| crystal | case | method | remark | shortest bond length N-Si [Å] | longest bond length N-Si [Å] | bond length N-Si (to the adsorbate) [Å] |
|---|---|---|---|---|---|---|
| bare β-Si3N4 (0001) surface | surface N atom (bonded to 2 Si, and to Si of the adsorbate; 0.2 Å below the adsorbate-free surface's top heavy atom) beside reacted SiH4 (split into SiH3 (on N and Si) and H (on Si)), adsorption density 0.67 nm⁻² | r²SCAN+rVV10 | the surface is metastable, as it has a lower form; other products may be lower | 1.75 | 1.76 | 1.70 |